r²SCAN ΔSCF on r²SCAN+rVV10 geometries run on Ir(111) slab with a p(2×2) array of O adatoms in threefold fcc positions (¼ monolayer), surface Ir atom (bonded to 9 Ir, and to N of the adsorbate; 1.2 Å below the adsorbate-free surface's top heavy atom) beside reacted pyridine (split into C5H4N (on Ir and O) and H (on Ir)), at a coverage of 0.98/nm² (remark: its lab check passed, but had no case like this; other products may be lower) finished: Ir 4f7/2 BE (vs. E_F, one-point calibration to experiment) = 60.59 eV, XPS chemical shift of Ir 4f7/2 from the substrate component = -0.22 eV, initial-state contribution to the Ir 4f7/2 core-level shift relative to the substrate peak = -0.33 eV, relaxation contribution to the Ir 4f7/2 chemical shift with respect to the substrate peak = 0.11 eV
LDA run on planar-constrained hexagonal h-Al0.67Sc0.33N with 16.7% of the cations replaced by Ga, -1% biaxial strain relative to the wurtzite phase's (0001) plane, one Al24Sc16Ga8N48 SQS cell (remark: not checked against measurements) finished: unit-cell dimension a = 3.217 Å, lattice constant c = 4.548 Å
ωB97M-V/C-PCM//B3LYP-D4 run on HF2⁻-induced Si–Si bond breaking in water at SiF-Si underneath the dimer of the H-passivated Si9 cage mimicking Si(100), 3 additional explicit H₂O, etchant at 1 mol L⁻¹, associative reaction path (remark: this method missed its lab check; rough, as its top isn't a saddle; B3LYP-D4 and ωB97M-V disagree, so the saddle may be misplaced) finished: largest free energy barrier at 25 °C measured from the reactants or any preceding minimum = 67.2 kJ/mol, common logarithm of the transition-state theory (TST) rate per bond per second in 1 molar etchant at 25 °C = 1.0
PBEsol run on β-Si3N4(0001) with NH2 and NH coverages of 6.0 and 6.0 nm⁻², band of the antisymmetric C-H stretch of CH2 bonded to two C (mixed with the antisymmetric C-H stretch of CH2 bonded to C and Si; antisymmetric C-H stretch of CH3 bonded to C; one mode per cell) at the reacting site after the step N-H* + Si(nPr)Cl3 → N-Si(nPr)Cl2* + HCl, supercell cross-section 1.5 nm² (remark: such values missed their lab check in r2SCAN+rVV10; the product may have lower forms) finished: band position (harmonic approximation) = 2990 cm-1
r²SCAN+rVV10 run on hydroxylated m-HfO2(-111) with singly coordinated and bridging OH at 2.3 and 2.3 per nm² respectively, after HCl adsorption of 0.8 per nm², 1.31 nm^2 surface supercell finished: pre-modification mean Bader charge of surface Hf that becomes bonded to 1 added Cl = 2.72 e, mean atoms-in-molecules (AIM) Bader charge after the modification for surface Hf having 1 added Cl in its coordination shell = 2.72 e, average backbond length to O before the modification for surface Hf bound to 1 of the added Cl (intact backbonds only) = 2.113 Å, average length of the unbroken Hf–O back bonds after surface modification, for surface Hf atoms with 1 added Cl attached = 2.168 Å
harmonic transition-state theory on optB88-vdW//rev-vdW-DF2 run on reaction Ni(tmeda)* → Ni(CH3N(CH3)CH2CHN(CH3)CH3)* + H* on Al/Ni-terminated NiAl(110), tmeda: tetramethylethylenediamine (remark: the same calculation in rev-vdW-DF2 missed its lab check on barriers; the barrier may be too low, as DFT didn't follow the whole path) finished: decadic logarithm of the forward rate coefficient in s⁻¹ at 200 °C = 2.2, decadic logarithm of the forward rate coefficient in s⁻¹ at 300 °C = 4.2, decadic logarithm of the forward rate coefficient in s⁻¹ at 400 °C = 5.7, lg(k_rev/s⁻¹) at 300 °C, site-normalised, unit coverages = 6.7
DD-r²SCAN run on diamond cubic Si in Fd-3m, Ag on Si's site next to interstitial H, net spin 1 μB at charge +1 and 2 μB at charge 0 (remark: the spin is unsure; such values missed their lab check) finished: Franck–Condon shift d_FC in charge state +1, from the geometry of charge state 0 = 0.10 eV, Huang–Rhys factor S for relaxation in charge state +1 from the geometry of charge state 0 = 6.8, ħω_eff, charge state q = +1, along the +1/0 configuration coordinate = 14 meV, Franck–Condon shift d_FC in charge state 0, from the geometry of charge state +1 = 0.10 eV, Huang–Rhys factor S for relaxation in charge state 0 from the geometry of charge state +1 = 7.2, ħω_eff, charge state q = 0, along the +1/0 configuration coordinate = 15 meV
r²SCAN+rVV10 run on clean W(110), bis(ethylbenzene)molybdenum adsorbed on a full inhibitor layer of bis(dimethylamino)dimethylsilane (bound by SiMe2(NMe2)2 → SiC4H12N* + C2H6N*; 1.3 per nm²), less one molecule per cell,, simulation cell cross-section 1.48 nm² (remark: crowded by its periodic images) finished: shortest adsorbate–surface C–W distance (C of the adsorbate, W of the surface) = 2.22 Å, shortest adsorbate–surface Mo–W distance (Mo of the adsorbate, W of the surface) = 2.44 Å, Δz of the precursor's Mo from the undisturbed layer's top heavy atom, positive above it = -1.6 Å, Q_Bader(adsorbate) = -1.05 e